Calculated properties

| Compound | Case | Method | Remark | Vertical photoionization energy for electron emission from charge state -2 [eV] |
|---|---|---|---|---|
| monoclinic hafnium oxide | complex formed by tin at the hafnium position and a hydrogen interstitial, net spin 0 μB at charge -1 and 1 μB at charge -2, in a metastable form at charge -2 | HSE06 | one charge is never the lowest (negative U); the pair isn't bound at some charges; such energies were too low in their lab check | 1.85 |